Si(111), with one H on each top Si atom, etch step (*Si)3Si(NH2) + HF(g) → (*Si)2SiF(NH2) + *SiH (HF breaking the Si-Si back bond), 1.15 nm² cell | HSE06-D3(BJ)//r²SCAN+rVV10 with a ωB97M-V cluster correction (remark: r2SCAN+rVV10 missed its lab check on barriers) | activation barrier (from the adsorbed state): 2.14 eV | transition-state energy (relative to the separated reactants): 1.68 eV | reverse barrier: 2.12 eV
β-Si3N4(0001) with 6.0 NH2 and 6.0 NH per nm², etch step (*N)2(*NH)Si(SH) + HF(g) + H2O(g) → (*N)2(*NH)SiF + H2O(g) + H2S(g) (HF replacing SH, with H2O as the proton's relay), 1.50 nm² cell | HSE06-D3(BJ)//r²SCAN+rVV10 with a CCSD(T) cluster correction (remark: r2SCAN+rVV10 missed its lab check on barriers; a barrierless path may exist; a higher saddle may lie on the way; a lower adsorbed state, with the proton already passed, may exist) | activation barrier (from the adsorbed state): 1.80 eV
hydroxylated (0001) surface of α-Al2O3 with a bridging OH density of 15.3 nm⁻², reaction O-H* + SiMe3(NHSiMe3) → O-SiMe3* + SiMe3(NH2) (first ligand exchange), periodic surface cell, 1.37 nm² | RPBE//r²SCAN+rVV10 (remark: r2SCAN+rVV10 missed its lab check on barriers) | activation barrier (from the adsorbed state): 2.60 eV | transition-state energy (relative to the separated reactants): 3.03 eV | reverse barrier (from the adsorbed products): 2.29 eV | overall barrier (largest rise from any state to a later one, desorption included): 3.03 eV
amorphous SiO2 with 4.1×10¹⁴ OH/cm², reaction O-H* + SiH(NMe2)3 → O-SiH(NMe2)2* + HNMe2 (first ligand exchange), periodic surface cell, 1.45 nm² | HSE06-D3(BJ)//r²SCAN+rVV10 (remark: r2SCAN+rVV10 missed its lab check on barriers; a higher saddle may lie on the way; a lower path may exist; one patch of a glass that a learned potential made; the saddle covers only a later part of the step) | activation barrier (from the adsorbed state): 0.71 eV | transition-state energy (relative to the separated reactants): -0.62 eV | reverse barrier (from the adsorbed products): 0.66 eV | overall barrier (largest rise from any state to a later one, desorption included): 0.71 eV
amorphous HfO2 with 6.7 OH per 100 Å² of surface, reaction SiPh(OMe)3 → SiPh(OMe)2* + OMe* (SiPh(OMe)3 = trimethoxy(phenyl)silane), simulation cell cross-section 1.19 nm² | r²SCAN+rVV10 (remark: this method missed its lab check on barriers; a lower path may exist; a proton moves first, over the path's highest saddle; includes a surface proton's move; one patch of a glass that a learned potential made; other bonds change too) | activation barrier (from the adsorbed state): 0.05 eV
clean Si(001)-2×1, with one Ge atom just under the site, reaction SiH4(g) → SiH3* + H* (dissociative adsorption) at the two atoms of one dimer (bare Si and bare Si), 2.36 nm² cell | rev-vdW-DF2//r²SCAN+rVV10 (remark: r2SCAN+rVV10 missed its lab check on barriers) | activation barrier (from the adsorbed state): 0.31 eV | transition-state energy (relative to the separated reactants): -0.06 eV | reverse barrier: 1.98 eV
H-covered Ge(100)-(2×1) at 1 ML (one H per dimer atom), reaction Ge-H* + AlMe3 → Ge-AlMe2* + CH4 (ligand exchange on a hydrogen-ended surface), periodic surface cell, 1.28 nm² | rev-vdW-DF2//r²SCAN+rVV10 (remark: not checked against measurements) | activation barrier (from the adsorbed state): 0.74 eV | transition-state energy (relative to the separated reactants): 0.22 eV | reverse barrier (from the adsorbed products): 1.36 eV | overall barrier (largest rise from any state to a later one, desorption included): 0.74 eV
otherwise bare Si(001)-2×1 with one C atom in the nearest like top site that isn't bonded to the site, reaction SiH2Cl* → SiHCl* + H* (decomposition of an adsorbed fragment; the group's H moves to a surface Si atom that is three or more bonds from its site, and its Si atom bonds to a surface C atom that is two bonds from its site) at the two atoms of one dimer (Si-SiH2Cl and Si-Cl), periodic surface cell, 2.36 nm² | RPBE//r²SCAN+rVV10 (remark: r2SCAN+rVV10 missed its lab check on barriers; a lower path may exist; the reference surface relaxed to a lower form) | activation barrier: 1.54 eV | reverse barrier: 1.73 eV